ReAl12 in Im-3, (110) surface, ending in half a plane of Al over 2 Al and 2 Al
functional: r²SCAN
work function: 4.13 eV

Sc3Ir4Zn in P4/mmm, (100) surface, ending in half a plane of Ir over Sc3Zn
functional: r²SCAN
work function: 4.02 eV